compound & symmetry & case & functional & remark & result \\
\hline
the gas-phase dissociation VCl3(NiPr2) → VCl2(NiPr2) + Cl & - & - & B2GP-PLYP-D3(BJ)//ωB97X-D3(BJ) & not checked against measurements; spin-contaminated & bond dissociation energy D_0 2.69 eV \\
carbon & Fd$\bar{3}$m & interstitial H at the 90° Shockley partial, Burgers vector 1/6⟨112⟩, line along ⟨110⟩, glide plane (111), core structure: glide set, with the double-period reconstruction, one defect per 10.1 Å of line & r2SCAN & this method missed its lab check in Si & defect–dislocation interaction energy at defect charge q = 0, with attraction counted as positive 2.89 eV; defect–dislocation interaction energy at defect charge q = +1, with attraction counted as positive 2.41 eV; defect–dislocation interaction energy at defect charge q = -1, with attraction counted as positive 3.40 eV \\
pentatitanium trisilicide & P6$_3$/mcm & Be$_\text{Ti}$ defect, the lowest of the inequivalent sites & r2SCAN & - & magnetic moment on the Be atom 0.02 μ_B; defect relaxation volume -7.0 Å^3; minimum Be-Ti distance 2.51 Å; minimum Be-Si distance 2.59 Å \\
amorphous InGaZnO$_4$ surface model (OH coverage = 6.9 nm⁻²) & - & band of the O-H stretch of OH bonded to two Zn (one mode per cell) at the reacting site before the step O-H* + WF6 → O-WF5* + HF, 1.2 nm² cell & r2SCAN+rVV10 & one small patch, and a learned potential made the glass & mean internuclear distance r of the bonds taking part in the stretch 0.965 Å; longitudinal Cartesian force constant between the bonded atoms 48.8 eV/Å² \\
pristine Mo(110) & - & band of the antisymmetric deformation of CH3 bonded to three Mo (mixed with the umbrella of CH3 bonded to three Mo; the lower in wavenumber of 2 such; one mode per cell) at the reacting site after the step AlMe2(OiPr) → AlMe(OiPr)* + Me*, 1.1 nm² cell & PBEsol & not checked against measurements; the product may have lower forms & IR intensity per cell with the field normal to the surface 11 km/mol \\
Ti/o-Hf$_{0.5}$Zr$_{0.5}$O$_2$/Ti stack in short circuit ((001)-oriented Pca2_1 film, (0001)-oriented metal) & - & 8 cation planes thick, ordered alloy, hcp Ti strained to fit the film, abrupt single-domain model, polarization counted from cubic fluorite, polarized from bottom to top, with one O moved from the film's outermost layer into the electrode at the bottom interface, one per 79 Å², neutral cell, planes counted from the interface that the polarization points away from & r2SCAN+rVV10 & not checked against measurements; the film became distorted at an interface & defect-induced band-edge shift in cation plane 7 (referenced to E$_F$) 0.01 eV; defect-induced band-edge shift in cation plane 8 (referenced to E$_F$) 0.01 eV \\
cubic Sc2O3 & Ia-3 & Co on Sc's site, on the 8a site with 6 O neighbours at a mean 2.12 Å & r2SCAN with HSE06 band edges & less sure for a partly filled d or f shell; the host's gap may be too narrow; this method missed its lab check & (2+/1+) defect level above the top of the valence band 0.62 eV; (2+/1+) defect level below the bottom of the conduction band 5.07 eV; (1+/0) defect level above the top of the valence band 1.56 eV; (1+/0) defect level below the bottom of the conduction band 4.13 eV; (0/1−) defect level above the top of the valence band 2.63 eV; (0/1−) defect level below the bottom of the conduction band 3.06 eV \\
H-covered Si(100)-p(2×1) with all dimers doubly occupied (one H per dimer Si) & - & surface Si atom (bonded to H and 2 Si, and to N of the adsorbate; 0.1 Å above the adsorbate-free surface's top heavy atom) beside intact adsorbed NH2, coverage 0.85 per nm² & HSE06 ΔSCF on r2SCAN+rVV10 geometries & its lab check passed, but had no case like this; at best metastable, as a reacted form is lower; a bond of the surface opens & E$_B$(Si 2p3/2) (adsorbate-free surface E$_{vac}$ = 0, calibrated to one experimental line) 104.61 eV; ΔE$_B$(Si 2p3/2) relative to the substrate line 0.69 eV \\
bare (001) face of beta-phase Mo$_2$N & - & etch step NF3(g) → 3 F (each on 1 Mo) + N (on 5 Mo) (NF3 breaking its N-F bond), 1.44 nm² cell & rev-vdW-DF2//r2SCAN+rVV10 & not checked against measurements; its electronic state is in doubt; r2SCAN+rVV10's magnetism here may be an artefact; the surface is metastable, as it has a lower form & reaction energy from the separated reactants to the product -10.88 eV \\
Br substituting for one Si atom in the top layer of Si/Ti-terminated TiSi(210) & - & axes b < c < a, Br relaxes off the site & rev-vdW-DF2 & this method missed its lab check on pure metals & Br-for-Si substitutional energy with μ(Br) = E(HBr, gas) − ½E(H$_2$, gas) and μ(Si) = E(solid Si) per atom -0.60 eV; seg. energy (ref. like site at depth 5.0 Å, negative favors this site) -3.47 eV \\
amorphous In-Zn mixed oxide with a molar In-to-Zn ratio of 1:5 & - & 11 non-hydroxyl O atoms (those within 4 Å of the defect) at interstitial H (charge -1; as a hydroxyl; nearest metals Zn at 2.4 Å, Zn at 2.5 Å, Zn at 2.7 Å, Zn at 2.8 Å and Zn at 2.8 Å) & r2SCAN & not checked against measurements; a learned potential made the glass; it may ionize in a larger cell; metals trap two of the electrons, and in HSE06 such forms are almost never as stable as charge +1; without the cell's charged background, about 0.2 eV higher per unit of positive charge & mean initial-state ΔE$_B$(O 1s) relative to the same atoms with no defect -0.09 eV \\
Pd at an Ti site in a-TiB$_2$ & - & mean over sites & PBEsol on r2SCAN geometries & not checked against measurements; a learned potential made the glass; some hops differ from the host atom's; sites were chosen for an easy hop of the host's atom & E$_b$(solute–V_Ti), neighbouring pair, positive for attraction 0.04 eV \\
N vacancy near the pseudomorphic Al$_{0.25}$Ga$_{0.75}$N/GaN(0001) interface & - & 1.0 Å into the Al0.25Ga0.75N from interface 1, the Ga face, (0001), of GaN against Al0.25Ga0.75N & TASK & one site in one model; the same calculation in HSE06 missed its lab check & Fermi level position above the GaN VBM where the stable charge state changes between +3 and +1 0.00 eV; Fermi level position above the GaN VBM where the stable charge state changes between +1 and 0 2.73 eV; Fermi level position above the GaN VBM where the stable charge state changes between 0 and -1 2.77 eV \\
α-cristobalite SiO$_2$(101) surface with 4.9 single silanol groups/nm² & - & reaction O-H* + WCl6 → O-WCl5* + HCl (first ligand exchange), 1.63 nm² cell & r2SCAN+rVV10 & - & computed E$_{LUMO}$ − E$_{HOMO}$ of the thin slab before the step (surface states counted) 6.71 eV; computed energy gap of the reacted thin slab including surface states once any gaseous product has left 2.20 eV \\
HfO$_2$/SiO$_2$ on s-Si$_{0.75}$Ge$_{0.25}$(001) (pseudomorphic to Si) & - & O atom (bonded to 2 Si at 1.61 to 1.62 Å with an angle of 142°; 4.8 Å from the defect's centre; 1.1 Å into the amorphous SiO2 from the Si0.75Ge0.25/SiO2 interface at the channel's upper face) at a Si vacancy with added 3 H (charge +1; 2.9 Å into the Si0.75Ge0.25 from the Si0.75Ge0.25/SiO2 interface at the channel's upper face) in a stack & r2SCAN ΔSCF on HSE06 geometries & atoms' shifts narrowly missed their lab check; one small model of the interface; the alloy is an ordered stand-in & ΔE$_B$(O 1s) relative to the same atom in the defect-free system 0.05 eV \\
reaction SiCl$_4$* → SiCl$_3$* + Cl* on Si-terminated Mo$_3$Si(110) precovered with 4.4 Cl per nm² & - & 1.35 nm² cell & RPBE//rev-vdW-DF2 & any barrier to entering the layer is left out; DFT didn't follow the whole path & apparent activation barrier, referenced to the gas-phase reactant 1.09 eV \\
Ru diffusion along the Σ5(310)[001] STGB in fcc Ir & - & - & r2SCAN & this method missed its lab check & Q ∥ [001] (incl. any defect formation) 2.39 eV; Q ∥ [1$\bar{3}$0] (incl. any defect formation) 2.37 eV \\
near-interface O vacancy in SiO$_2$/Ge(001) & - & 1.7 Å into the amorphous SiO2 from interface 2, at a site bonded to 2 Si, Fermi level at the VBM of Ge, against O2 molecules & r2SCAN & one site in one model; not checked against measurements & formation energy, charge state 0 5.70 eV \\
Ge(100) slab with I surface coverage of 6.3 atoms per square nanometre, built from the bare p(2×2) surface with buckled dimers & - & removal of one surface atom as GeI2(g), 1.28 nm² cell & rev-vdW-DF2//r2SCAN+rVV10 & not checked against measurements; an upper bound & removal energy at the easiest site found, with any ligands taken from the surface 2.46 eV \\
CaF2 & Fm-3m & interstitial Pd & r2SCAN & this charge state isn't settled & nearest-neighbour distance d$_{NN}$ of Pd (neighbour: F), charge +3 2.18 Å \\
hafnium zirconate & Pc & Vac$_\text{O}$-Mg$_\text{Hf}$ complex, on the O site with 2 Hf + 1 Zr neighbours at a mean 2.11 Å, net spin 1 μB at charge -1 and 0 μB at charge -2, in a metastable form at charge -2 & DD-r2SCAN & such values missed their lab check & reorganization energy in charge state -1, from the optimized geometry of charge state -2 0.98 eV; Huang-Rhys parameter for charge state -1, from the relaxed geometry of charge state -2 26; ħω_eff, charge state q = -1, along the -1/-2 configuration coordinate 31 meV; reorganization energy in charge state -2, from the optimized geometry of charge state -1 0.87 eV; Huang-Rhys parameter for charge state -2, from the relaxed geometry of charge state -1 24; ħω_eff, charge state q = -2, along the -1/-2 configuration coordinate 29 meV \\
substitutional Cl at the O site in a-InGaZnO with In:Ga:Zn = 1:1:4 & - & at an O site originally bonded to Zn at 1.97 Å, Zn at 1.97 Å, In at 2.08 Å, In at 2.48 Å & HISS & a learned potential made the glass; not checked against measurements; one site in one model; includes a lasting rearrangement of the glass & Fermi level, counted upwards from the conduction band minimum, at which the ion takes two electrons and parts into a neutral O vacancy and a distant ion (charge +1) 0.05 eV \\
free-standing (001) slab of antipolar orthorhombic (Pbca) ZrO$_2$ with 6 cation layers & - & indexed on a 10.1 × 5.3 × 5.1 Å cell, bare, doped with 1 Al for Zr and 1 interstitial H per 53 Å² cell, dopants in the outermost cation layer & PBEsol on r2SCAN+rVV10 geometries & not checked against measurements & dissolution energy of aluminium from α-alumina and H$_2$O, with monoclinic ZrO$_2$ as by-product -0.710 eV per Al; change in vacuum-level offset upon doping (face nearer the dopants minus far face) -0.01 eV \\
amorphous phase of In-Ga-Zn-O with 3:1:1 cation stoichiometry & - & O atom (bonded to 2 In, 1 Ga and 1 Zn; 2.71 Å from the defect) at interstitial H (charge -1; as a hydroxyl; nearest metals Zn at 2.3 Å, In at 2.4 Å, In at 2.5 Å, In at 3.0 Å and In at 3.2 Å) & r2SCAN & such values missed their lab check; a learned potential made the glass; it may ionize in a larger cell; metals trap two of the electrons, and in HSE06 such forms are almost never as stable as charge +1 & ¹⁷O quadrupolar coupling constant C_Q 1.67 MHz; EFG asymmetry parameter η 0.67 \\
amorphous In-Ga mixed oxide with a molar In-to-Ga ratio of 1:2 & - & In atom (bonded to 6 O; 3.66 Å from the defect) at an O vacancy holding two H (charge 0; as two H on metals; the missing O was bonded to 2 In and 1 Ga; nearest metals Ga at 1.9 Å, Ga at 2.7 Å, In at 2.9 Å, Ga at 3.2 Å and In at 3.3 Å) & HSE06 on r2SCAN geometries & such values missed their lab check, which had only other elements; a learned potential made the glass & C_Q(¹¹⁵In) 197 MHz \\
gaseous NbF2I3 & - & - & ωB97X-D3(BJ) & - & μ 0.00 D \\
gaseous WCl & - & name: tungsten monochloride & binary-encounter-Bethe (BEB) theory on Hartree-Fock orbitals with an ωB97M-V threshold & not checked against measurements; its ionization threshold is unsure & σ$_{ion}$ (total, electron impact, 10 eV) 0.499 Å²; σ$_{ion}$ (total, electron impact, 12 eV) 1.31 Å² \\
MgSe$_8$Zn$_7$ & F$\bar{4}$3m & P$_\text{Zn}$ defect, an ordered alloy, on the 24g site with 4 Se neighbours at a mean 2.46 Å & HSE06 & - & zero-phonon energy for hole capture at a centre of charge 0 1.68 eV; relaxation energy for hole capture in charge state 0 0.95 eV; mean phonon energy E$_{ph}$ for capture of a hole by the 0 charge state 13 meV; S (Huang–Rhys, lower bound) for h⁺ capture at q = 0 72.7; classical nonradiative hole-trapping barrier (defect charge 0 before capture) 0.14 eV; photoluminescence peak energy for radiative recombination of a valence-band hole with the defect in charge state 0 0.73 eV \\
gas-phase protolysis SiH(N(CH3)2)3 + CH3SH → Si(N(CH3)2)3(SCH3) + H2 & - & - & ωB97M-V//ωB97X-D3(BJ) & - & molar reaction enthalpy Δ$_r$H at T = 298 K -56.7 kJ mol⁻¹; Gibbs free energy of reaction at 100 °C and 1 bar -36.9 kJ mol⁻¹; Gibbs free energy of reaction at 200 °C and 1 bar -31.8 kJ mol⁻¹; Gibbs free energy of reaction at 300 °C and 1 bar -27.1 kJ mol⁻¹; Gibbs free energy of reaction at 400 °C and 1 bar -22.5 kJ mol⁻¹ \\
NbSi2 & P6222 & free-standing 2.2 nm thick (0001) film, 10 atomic layers & r2SCAN & - & relaxed interlayer spacing d_1,2 (layers numbered from the top) 2.193 Å; relaxed interlayer spacing d_2,3 (layers numbered from the top) 2.202 Å; relaxed interlayer spacing d_3,4 (layers numbered from the top) 2.196 Å \\
bare NiSi(010), in the setting Pnma, whose b is the shortest axis & - & Cl atom (in Cl4W; bonded to W, and to Ni of the surface; Cl-W 2.35 Å, Cl-surface Ni 2.43 Å) of reacted WCl5 (split into Cl4W (on Ni and Si) and Cl (on Si)), coverage 0.89 per nm² & r2SCAN on r2SCAN+rVV10 geometries & the thin slab distorts; the surface is metastable, as it has a lower form; other products may be lower & ground-state QTAIM charge of Cl -0.54 e; QTAIM charge of Cl in the presence of the core hole, including the hole's charge -0.02 e; gain in QTAIM electron population of the adsorbate due to the core hole (exaggerates the charge transfer) 0.68 \\
platinum & Fm$\bar{3}$m & Ar$_\text{i}$ defect, most stable site, Ar takes a site of Pt and pushes that atom out, Ar next to 13 Pt, host Pt displaced off the lattice sites & r2SCAN & run without spin, though r2SCAN would give the crystal moments & minimum Ar-Pt distance 2.87 Å; off-centre distance of argon from the closest ideal platinum site (vacated) 0.16 Å \\